Computed values

Within r2SCAN+rVV10 shifted to the HSE06 gap, Ag2GaSbSe4 [I-4] is found to have a static index of refraction (electronic only) of 3.04, an electronic dielectric constant of 9.25, an index of refraction at 589 nm of 3.11, a birefringence in the long-wavelength limit of 0.042, an optical anisotropy Δn (589 nm) of 0.266 and a direct absorption edge (α = 1 μm⁻¹) of 1.76 eV. Within r2SCAN shifted to the HSE06 gap, In2LiPaS6 [R3] is found to have a static index of refraction (electronic only) of 2.66, an electronic dielectric constant of 7.09, an index of refraction at 589 nm of 2.95, a birefringence in the long-wavelength limit of 0.034, an optical anisotropy Δn (589 nm) of 0.058 and a direct absorption edge (α = 1 μm⁻¹) of 2.68 eV. Within r2SCAN+U shifted to the HSE06 gap, FeMg2O8Ta2 [C2/c] is found to have a static index of refraction (electronic only) of 2.02, an electronic dielectric constant of 4.06, an index of refraction at 589 nm of 2.06, a birefringence in the long-wavelength limit of 0.049, an optical anisotropy Δn (589 nm) of 0.052 and a Vd of 29. CuH5Li4 [R-3m] was studied in r2SCAN shifted to the HSE06 gap, where its static index of refraction (electronic only) equals 2.48, its electronic dielectric constant equals 6.13, its index of refraction at 589 nm equals 3.30, its birefringence in the long-wavelength limit equals 0.218, its optical anisotropy Δn (589 nm) equals 0.539 and its direct absorption edge (α = 1 μm⁻¹) equals 2.00 eV.